compound & space group & theory & average volume per atom [Å^3/atom] \\
\hline
BaSrGaGeN & P2$_{1}$/m & r²SCAN+rVV10 & 24.8 \\